compound  space group  theory  result
hexagonal Ti3Ni12Al  P-6m2, #187  PBE  atomic volume 11.6 Å³ per atom
monoclinic Pt2Ni2Ga3Al3  Pm, #6  PBE  compression modulus 133 GPa